Simulation summary

We ran the study of a defect in HSE06 (with r2SCAN's lattice and size correction) on La replacing Ba in monoclinic Ba₃V₄O₁₃ (space group C2/c, #15) and found that its depth of the defect donor level from the conduction band edge (HSE06 hybrid functional) is 1.02 eV and its HSE06 energy separation between the deepest defect level and the nearest band edge is 1.02 eV.
We ran the study of a defect in HSE06 (with r2SCAN's lattice and size correction) on As replacing In in orthorhombic Ba₂In₂O₅ (space group Ima2, #46) and found that its depth of the defect donor level from the conduction band edge (HSE06 hybrid functional) is 0.35 eV and its HSE06 energy separation between the deepest defect level and the nearest band edge is 0.35 eV.
When Ru replacing Ga in wurtzite GaN (space group P6₃mc, #186) is calculated with the study of a defect in HSE06 (with r2SCAN's lattice and size correction), the depth of the defect donor level from the conduction band edge (HSE06 hybrid functional) is 0.72 eV and the HSE06 energy separation between the deepest defect level and the nearest band edge is 0.72 eV.
When W on Lu's site in LuBiO4 (space group P2/c) is calculated with a hydrogen-like model (on r2SCAN's band mass) (remark: a hydrogen-like estimate), the depth of the defect donor level from the conduction band edge (HSE06 hybrid functional) is 0.00 eV and the HSE06 energy separation between the deepest defect level and the nearest band edge is 0.02 eV.